Calculated properties

DFT-LDA predicts that monoclinic Zr4GeSb7 [Pm] (-1.6% biaxial strain in the (001) plane) has a density of states within about 0.4 eV of the Fermi level of 0.287 states/eV per atom. DFT (PBE) predicts that TaNb5AsP5 [Cm] (+0.75% shear strain between [001] and [010]) has a density of states within about 0.4 eV of the Fermi level of 0.261 states/eV per atom. SCAN predicts that monoclinic Ta2VC3 [C2/m] (Immm order) has a density of states within about 0.4 eV of the Fermi level of 0.440 states/eV per atom. LDA (VWN) predicts that orthorhombic TiMoSe4 [Pmma] has a density of states within about 0.4 eV of the Fermi level of 0.622 states/eV per atom. DFT (PBE) predicts that FeCo2NiAl8 [P4/mmm] (at 4 GPa) has a density of states within about 0.4 eV of the Fermi level of 0.584 states/eV per atom. DFT (PBE) gives tetragonal WMoSi4 [I41/amd] a density of states within about 0.4 eV of the Fermi level of 0.121 states/eV per atom. DFT (PBEsol) gives orthorhombic Ni5CuAl6 [Cmmm] a density of states within about 0.4 eV of the Fermi level of 0.345 states/eV per atom. optB88-vdW predicts that orthorhombic WTiMo2Te8 [Pmm2] (+1.5% uniaxial strain along [100]) has a density of states within about 0.4 eV of the Fermi level of 0.419 states/eV per atom. DFT-LDA gives MnS2 [Pa-3] (spins alternating (001) planes) a density of states within about 0.4 eV of the Fermi level of 0.819 states/eV per atom and a largest spin moment on one atom of 1.204 μB. Experiment gives MnS2 (pyrite, Pa-3) an ordered moment of 5 μB (for Mn). DFT (PBE) predicts that rhombohedral CoMo3 [R-3m] (remark: not the ground state) has a density of states within about 0.4 eV of the Fermi level of 1.204 states/eV per atom and a largest spin moment on one atom of 1.417 μB. PBE+D3(BJ) predicts that monoclinic HfZrV2S8 [P2/m] (+4.5% shear strain between [010] and [100]) has a density of states within about 0.4 eV of the Fermi level of 0.490 states/eV per atom, a spin polarisation near the Fermi level of 67.76 %, a largest spin moment on one atom of 1.056 μB, an energy relative to the unstrained cell of 6.521 meV/atom and a shear stress of 2.480 GPa. DFT-LDA gives orthorhombic Ta3WSi8 [Immm] a density of states within about 0.4 eV of the Fermi level of 0.256 states/eV per atom. DFT (PBE) gives tetragonal Co3NiSi8 [I4/mmm] (+2% biaxial strain in the (001) plane) a density of states within about 0.4 eV of the Fermi level of 0.283 states/eV per atom, an energy relative to the unstrained cell of 6.686 meV/atom and a mean in-plane stress, positive in tension of 4.179 GPa. MS2 gives monoclinic TiV3O8 [C2/m] (+1.5% shear strain between [100] and [010]) a density of states within about 0.4 eV of the Fermi level of 0.235 states/eV per atom, a spin polarisation near the Fermi level of 98.66 % and a largest spin moment on one atom of 0.995 μB. DFT (PBEsol) predicts that tetragonal Pb3Zr2Te7 [I4/mmm] has a density of states within about 0.4 eV of the Fermi level of 0.405 states/eV per atom. DFT (PBE) gives trigonal W3NbS7Se [P3m1] a density of states within about 0.4 eV of the Fermi level of 0.190 states/eV per atom. DFT (PBE) predicts that trigonal ZrNbN2 [P-3m1] has a density of states within about 0.4 eV of the Fermi level of 0.404 states/eV per atom and an energy relative to the P3m1 order of 5.693 meV/atom. r2SCAN+rVV10 gives orthorhombic TiMo3Se8 [Imm2] a density of states within about 0.4 eV of the Fermi level of 0.327 states/eV per atom. DFT (PBEsol) gives monoclinic Ti5Mo2C3N4 [Cm] (+3% biaxial strain in the (001) plane, other dimensions held) a density of states within about 0.4 eV of the Fermi level of 0.441 states/eV per atom and a mean in-plane stress, positive in tension of 17.90 GPa. PBE+D3(BJ) predicts that monoclinic Ta2Pt2S5Se3 [Pm] has a density of states within about 0.4 eV of the Fermi level of 0.241 states/eV per atom. DFT (PBE) gives monoclinic Nb3W3C5 [Cm] (+2.4% uniaxial strain along [100]) a density of states within about 0.4 eV of the Fermi level of 0.413 states/eV per atom, an energy relative to the unstrained cell of 6.662 meV/atom and a uniaxial stress, positive in tension of 7.890 GPa. PBE+D3(BJ) gives hexagonal TaMo3S8 [P-6m2] a density of states within about 0.4 eV of the Fermi level of 0.175 states/eV per atom. GFN1-xTB (tight binding) gives Chevrel phase Mo6CaS8 (+1.6% uniaxial strain along [0001], other dimensions held) a density of states within about 0.4 eV of the Fermi level of 0.562 states/eV per atom, an energy relative to the unstrained cell of 2.636 meV/atom and a uniaxial stress, positive in tension of 2.766 GPa. DFT (PBE) predicts that orthorhombic W2MoSe9 [Cmmm] has a density of states within about 0.4 eV of the Fermi level of 0.780 states/eV per atom.